1. α-quartz SiO2 (P3221), Cr_Si, charge +1, spin 1/2, about C2 symmetry, nucleus: O with 2 Si at 1.60 to 1.62 Å, 3.54 Å from the atom with the most spin, mean of 2 alike: PBEsol on HSE06 geometries ¹⁷O isotropic hyperfine coupling constant -2.30 MHz, anisotropic part b of the ¹⁷O hyperfine interaction (A∥ = a_iso + 2b) -0.62 MHz, electric quadrupole interaction constant eQV_zz/h of O-17 -5.07 MHz, N↑ − N↓ in the atom's Voronoi cell 0.002 electrons
2. CaSi (Cmcm), off-center Cl on the Si site: DFT-r2SCAN point-defect relaxation volume from a 192-site supercell calculation 12.4 Å³, separation between the defect atom and its nearest Ca neighbour 2.55 Å, distance of the Cl defect atom from the centre of its site 0.95 Å, net atomic charge of the Cl defect atom from Bader analysis -0.94 e